First-principles data

Y2CuTe(010) surface (space group Cmcm), 11.2 Å thin film / WC / D(E) averaged from about 0.2 eV below to about 0.2 eV above EF 0.740 states/eV per atom
MgAgCu2(100) surface (space group I-4m2), 3.8 Å thin film / MGGAC / D(E) averaged from about 0.2 eV below to about 0.2 eV above EF 0.395 states/eV per atom
Ra2YMoO6 (space group Fm-3m), (110) surface, 6.0 Å film / r2SCAN+rVV10 / D(E) averaged from about 0.2 eV below to about 0.2 eV above EF 0.577 states/eV per atom
LaAuGe (space group P-6m2), (11-20) surface, 6.6 Å film / r2SCAN+SOC / D(E) averaged from about 0.2 eV below to about 0.2 eV above EF 0.527 states/eV per atom
Zr6Ga2Al, thin (10-10)-oriented layer, roughly 13 angstroms thick, using the ordered phase's crystallographic axes, outermost gallium atoms replaced by indium / PBEsol / D(E) averaged from about 0.2 eV below to about 0.2 eV above EF 1.318 states/eV per atom
La2PdZn(110) surface (space group P21/m), 10.6 Å thin film / HSE06 / D(E) averaged from about 0.2 eV below to about 0.2 eV above EF 0.822 states/eV per atom
D019 Ti3Sn(10-11) surface, 3.4 Å thin film / r²SCAN / D(E) averaged from about 0.2 eV below to about 0.2 eV above EF 1.464 states/eV per atom
SrAgCu (space group I-4m2) / HISS / D(E) averaged from about 0.2 eV below to about 0.2 eV above EF 0.348 states/eV per atom
NiAs-type aluminium phosphide(10-10) surface (space group P63/mmc), 12.4 Å thin film / LDA / D(E) averaged from about 0.2 eV below to about 0.2 eV above EF 0.245 states/eV per atom
BaPt2Zn4(100) surface (space group P42/mnm), 11.8 Å thin film / LDA / D(E) averaged from about 0.2 eV below to about 0.2 eV above EF 0.342 states/eV per atom
Ba2IrO6(110) surface (space group Fm-3m), 8.6 Å thin film / HSE06 / D(E) averaged from about 0.2 eV below to about 0.2 eV above EF 0.504 states/eV per atom
ScPd5Ag2(100) surface (space group I4/mmm), 9.9 Å thin film / WC / D(E) averaged from about 0.2 eV below to about 0.2 eV above EF 0.494 states/eV per atom
Sc4NbCo5 (space group P4/mmm), (110) surface, 8.7 Å film / r²SCAN / D(E) averaged from about 0.2 eV below to about 0.2 eV above EF 0.622 states/eV per atom / spin polarization near the Fermi level -6.82 % / maximum local spin moment 1.422 μ_B
Rh2PdZn3 (space group P4/mmm), (101) surface, 11.3 Å film / LDA / D(E) averaged from about 0.2 eV below to about 0.2 eV above EF 0.558 states/eV per atom
HfTiCu (space group P4/nmm) / optB88-vdW / D(E) averaged from about 0.2 eV below to about 0.2 eV above EF 0.623 states/eV per atom
ScZnIn2, (001) film, about 7 Å thick ({0001} on the underlying hexagonal axes) / WC (remark: doubtful) / D(E) averaged from about 0.2 eV below to about 0.2 eV above EF 0.677 states/eV per atom